According to r2SCAN+rVV10, Hf6BeGe2 in P-62m, no. 189 (partner: sapphire(0001)) has a r2SCAN+rVV10 work of adhesion W_ad with α-Al₂O₃(0001) of 2.22 J/m^2 and a wetting ratio on sapphire(0001) (r2SCAN+rVV10) of 0.49.
At the r2SCAN+rVV10 level, Ta2V3Ge in P63/mmc, no. 194 (partner: sapphire(0001)) shows a r2SCAN+rVV10 work of adhesion W_ad with α-Al₂O₃(0001) of 3.31 J/m^2.